Q: What does DFT-PBEsol give for a neutral vacancy on the Al sublattice (3-fold site) in Ga2Al2N3As [Pm] (32-atom cell) (remark: doubtful: the result may have an error that comes from the set-up or the analysis)?
A: The mean outward displacement of first-shell atoms from the defect site is 0.371 angstrom.

Q: What does DFT (LDA) give for a neutral Sb-on-As antisite in Al3AsSb2 [Imm2] (30-atom cell)?
A: The mean outward displacement of first-shell atoms from the defect site is 0.152 angstrom and the largest host-atom relaxation distance is 0.160 angstrom.

Task: estimate the DFT-PBE result for a neutral vacancy on the Si sublattice (site 3 of 4) in Ir2PtNiSi4 [Pm] (32-atom cell).
Answer: mean outward displacement of first-shell atoms from the defect site -0.024 angstrom and largest host-atom relaxation distance 0.133 angstrom

Q: What does DFT-PBEsol give for a neutral In vacancy in wurtzite InAs [P63mc] (36-atom cell)?
A: The mean outward displacement of first-shell atoms from the defect site is -0.344 angstrom and the largest host-atom relaxation distance is 0.434 angstrom.

Q: What does DFT-PBEsol give for a neutral C-on-Si antisite (site 2 of 2) in GeSiC2 [P3m1] (32-atom cell)?
A: The mean outward displacement of first-shell atoms from the defect site is -0.190 angstrom and the largest host-atom relaxation distance is 0.220 angstrom.

Q: What does DFT-PBE give for a neutral Ag-on-As antisite in BaAg2As2 [I4/mmm] (25-atom cell)?
A: The mean outward displacement of first-shell atoms from the defect site is -0.020 angstrom and the largest host-atom relaxation distance is 0.095 angstrom.

Q: What does DFT-PBEsol give for a neutral Sc-on-In antisite (site 1 of 2) in ScIn2AlO6 [R3] (40-atom cell)?
A: The mean outward displacement of first-shell atoms from the defect site is -0.046 angstrom and the largest host-atom relaxation distance is 0.062 angstrom.

Task: estimate the PBE+D3(BJ) result for a neutral vacancy on the Te sublattice in InTe [P6_3/mmc] (32-atom cell).
Answer: mean outward displacement of first-shell atoms from the defect site -0.349 angstrom and largest host-atom relaxation distance 0.361 angstrom

Q: What does DFT-r2SCAN give for a neutral Pb vacancy in PbCl2 [Fm-3m] (24-atom cell)?
A: The mean outward displacement of first-shell atoms from the defect site is 0.153 angstrom and the largest host-atom relaxation distance is 0.153 angstrom.

Task: estimate the r2SCAN+rVV10 result for a neutral vacancy on the S sublattice (next to 1 Pt and 2 Sn) in SnPtS2Se2 [Pm] (24-atom cell).
Answer: mean outward displacement of first-shell atoms from the defect site 0.101 angstrom and largest host-atom relaxation distance 0.669 angstrom

Task: estimate the DFT-PBE result for a neutral Sb-on-Al antisite in AlSb (32-atom cell).
Answer: mean outward displacement of first-shell atoms from the defect site 0.267 angstrom and largest host-atom relaxation distance 0.267 angstrom

Task: estimate the DFT-r2SCAN result for a neutral vacancy on the Al sublattice (next to 4 P) in Ga6Al2P7As [P3m1] (48-atom cell).
Answer: mean outward displacement of first-shell atoms from the defect site -0.106 angstrom and largest host-atom relaxation distance 0.120 angstrom

Q: What does DFT-PBEsol give for a neutral vacancy on the Ge sublattice (next to 4 Si) in ordered Ge0.4Si0.6 [Cm] (30-atom cell)?
A: The mean outward displacement of first-shell atoms from the defect site is -0.291 angstrom and the largest host-atom relaxation distance is 0.331 angstrom.

Q: What does DFT-PBEsol give for a neutral Ga-on-In antisite (site 2 of 2) in Sc2In2GaN5 [R3m] (30-atom cell)?
A: The mean outward displacement of first-shell atoms from the defect site is -0.097 angstrom and the largest host-atom relaxation distance is 0.106 angstrom.

Task: estimate the DFT-PBEsol result for a neutral vacancy on the W sublattice in ζ-Fe2N-type W2C (24-atom cell).
Answer: mean outward displacement of first-shell atoms from the defect site -0.070 angstrom and largest host-atom relaxation distance 0.129 angstrom

Task: estimate the DFT-PBEsol result for a neutral vacancy on the Al sublattice in ordered In0.5Al0.5N [P3m1] (36-atom cell).
Answer: mean outward displacement of first-shell atoms from the defect site 0.354 angstrom and largest host-atom relaxation distance 0.396 angstrom

Task: estimate the DFT-PBEsol result for a neutral vacancy on the C sublattice (site 3 of 3) in TiWTaC3 [Imm2] (30-atom cell).
Answer: mean outward displacement of first-shell atoms from the defect site 0.083 angstrom and largest host-atom relaxation distance 0.099 angstrom

Q: What does DFT-PBE give for a neutral vacancy on the F sublattice in alpha-CaF2 (24-atom cell)?
A: The mean outward displacement of first-shell atoms from the defect site is 0.017 angstrom and the largest host-atom relaxation distance is 0.023 angstrom.

Q: What does DFT-PBE give for a neutral Al-on-Co antisite (site 2 of 3) in RuCo5Al6 [P4/mmm] (24-atom cell)?
A: The mean outward displacement of first-shell atoms from the defect site is 0.115 angstrom and the largest host-atom relaxation distance is 0.116 angstrom.

Q: What does DFT-PBEsol give for a neutral vacancy on the Bi sublattice in BiInH6 [P4/mmm] (32-atom cell)?
A: The mean outward displacement of first-shell atoms from the defect site is 0.169 angstrom and the largest host-atom relaxation distance is 0.218 angstrom.

Q: What does DFT-PBEsol give for a neutral vacancy on the O sublattice (site 1 of 2) in GaAlO3 [R32] (40-atom cell)?
A: The mean outward displacement of first-shell atoms from the defect site is -0.097 angstrom and the largest host-atom relaxation distance is 0.330 angstrom.

Task: estimate the DFT-r2SCAN result for a neutral vacancy on the Mo sublattice (site 1 of 5) in ordered W0.125Mo0.875N [Pmm2] (32-atom cell).
Answer: mean outward displacement of first-shell atoms from the defect site 0.041 angstrom and largest host-atom relaxation distance 0.192 angstrom

Q: What does DFT-r2SCAN give for a neutral Al vacancy in Al2Cu [P-3m1] (27-atom cell)?
A: The mean outward displacement of first-shell atoms from the defect site is -0.021 angstrom and the largest host-atom relaxation distance is 0.042 angstrom.

Task: estimate the DFT-PBEsol result for a neutral Nb vacancy in Ti2NbN3 [I4/mmm] (30-atom cell).
Answer: mean outward displacement of first-shell atoms from the defect site 0.016 angstrom and largest host-atom relaxation distance 0.107 angstrom

Task: estimate the DFT-r2SCAN result for a neutral vacancy on the Lu sublattice in Lu2AlGaB8 [Amm2] (24-atom cell).
Answer: mean outward displacement of first-shell atoms from the defect site -0.017 angstrom and largest host-atom relaxation distance 0.223 angstrom

Q: What does DFT-PBEsol give for a neutral vacancy on the Rb sublattice in CsRbO [I-4m2] (under -0.5% of biaxial strain in the (001) plane, 24-atom cell)?
A: The mean outward displacement of first-shell atoms from the defect site is 0.150 angstrom and the largest host-atom relaxation distance is 0.278 angstrom.

Q: What does DFT-PBE give for a neutral vacancy on the O sublattice (site 3 of 3) in BaPbTi2O6 [Imm2] (30-atom cell)?
A: The mean outward displacement of first-shell atoms from the defect site is 0.088 angstrom and the largest host-atom relaxation distance is 0.140 angstrom.

Task: estimate the DFT (LDA) result for a neutral N vacancy (site 1 of 4) in GeSi2N4 [R3m] (28-atom cell).
Answer: mean outward displacement of first-shell atoms from the defect site -0.025 angstrom and largest host-atom relaxation distance 0.189 angstrom

Task: estimate the DFT-r2SCAN result for a neutral Te-on-Zn antisite (site 2 of 5) in CdZn5Se5Te [Cm] (36-atom cell).
Answer: mean outward displacement of first-shell atoms from the defect site 0.286 angstrom and largest host-atom relaxation distance 0.572 angstrom

Q: What does DFT-PBEsol give for a neutral Se-on-Hg antisite (site 2 of 3) in Hg3Zn2SeTe4 [Cm] (30-atom cell)?
A: The mean outward displacement of first-shell atoms from the defect site is 0.009 angstrom and the largest host-atom relaxation distance is 0.624 angstrom.

Q: What does DFT-PBEsol give for a neutral In-on-Ga antisite (site 2 of 2) in InGa5As6 [P31m] (36-atom cell)?
A: The mean outward displacement of first-shell atoms from the defect site is 0.133 angstrom and the largest host-atom relaxation distance is 0.145 angstrom.

Q: What does DFT-PBE give for a neutral vacancy on the Cu sublattice in AuCuSnBi [P3m1] (36-atom cell)?
A: The mean outward displacement of first-shell atoms from the defect site is -0.054 angstrom and the largest host-atom relaxation distance is 0.165 angstrom.